DFT results

Formula, Case, Method, Remark, Contribution of the assigned motion to the band [%]
Si(001)-2×1 with adsorbed H on all spectator sites, "band of the bend of GeH bonded to two Si (mixed with the bend of H bonded to Ge and Si; the higher in wavenumber of 2 such; one mode per cell) at the reacting site after the step Cl* + H* → HCl(g) (with both atoms from the first of two neighbouring top atoms that aren't dimerised (SiH-Cl and GeH-H); each site atom also has an outer H), simulation cell of 2.4 nm²", r2SCAN+rVV10, the product may have lower forms, 74
α-cristobalite SiO2(101) surface with 4.9 single silanol groups per nm², "band of the skeletal bend at CH bonded to two C and Hf (mixed with the skeletal bend at Hf bonded to five C, two N and O; bend of CH bonded to two C and Hf; the higher in wavenumber of 2 such; 2 modes per cell) at the reacting site before the step O-Hf(C5H5)(NMe2)2* → O-HfH(C5H5)(NMe2)* + MeN=CH2 (earlier: HfCp(NMe2)3 binds at O-H and loses NMe2 as HNMe2), simulation cell of 1.6 nm²", r2SCAN+rVV10, -, 56